First-principles data

1. RhLa<sub>2</sub>Si<sub>3</sub> (P6/mmm), neutral Si antisite on the Rh site, supercell size: 24 atoms: r2SCAN-L average DOS within approximately ±0.4 eV of the Fermi level 0.445 states/eV per atom
2. L10 IrV (P4/mmm), W-for-vanadium substitution, substituted fraction x = 1/16: HSE average DOS within approximately ±0.4 eV of the Fermi level 0.690 states/eV per atom
3. AuPtCa<sub>2</sub>N (P4/mmm), neutral Pt antisite on the Au site, supercell size: 30 atoms: SCAN+rVV10 average DOS within approximately ±0.4 eV of the Fermi level 0.390 states/eV per atom
4. Ni<sub>6</sub>Pt<sub>4</sub>CoFe<sub>3</sub> (Pm): HSE average DOS within approximately ±0.4 eV of the Fermi level 0.343 states/eV per atom, electron spin polarization in an energy window around E<sub>F</sub> -25.29 %, max. atomic spin moment m<sub>s</sub> 3.442 μ_B
5. A15 Nb<sub>3</sub>Si: r2SCAN+D3(BJ) average DOS within approximately ±0.4 eV of the Fermi level 1.014 states/eV per atom
6. MnZn<sub>3</sub>La<sub>2</sub>Ge<sub>4</sub> (P-4m2): GGA-PBEsol average DOS within approximately ±0.4 eV of the Fermi level 0.408 states/eV per atom, electron spin polarization in an energy window around E<sub>F</sub> -35.90 %, max. atomic spin moment m<sub>s</sub> 3.209 μ_B
7. Co<sub>6</sub>NbTi (Fm-3m), Hf-for-Ti substitution, substituted fraction x = 1/4: rev-vdW-DF2 average DOS within approximately ±0.4 eV of the Fermi level 1.218 states/eV per atom
8. Ga<sub>4</sub>AgIr<sub>3</sub>Sr<sub>2</sub> (P-4m2), neutral vacancy on the Ir sublattice (4-fold site), supercell size: 30 atoms: r2SCAN+D3(BJ) average DOS within approximately ±0.4 eV of the Fermi level 0.486 states/eV per atom
9. Al<sub>2</sub>CuNi<sub>3</sub>Hf<sub>2</sub> (P3m1): HSE average DOS within approximately ±0.4 eV of the Fermi level 0.336 states/eV per atom
10. GaCu<sub>3</sub>La<sub>2</sub> (Fmmm), neutral La antisite on the Cu site (site 1 of 2), supercell size: 36 atoms: r²SCAN average DOS within approximately ±0.4 eV of the Fermi level 0.756 states/eV per atom
11. La2Au3AgAl4 (P-4m2), neutral Al vacancy (site 1 of 3), 30-atom cell: MS-PBEl average DOS within approximately ±0.4 eV of the Fermi level 0.580 states/eV per atom
12. CuAu<sub>3</sub>Pd<sub>2</sub> (C2/m): r2SCAN+SOC average DOS within approximately ±0.4 eV of the Fermi level 0.425 states/eV per atom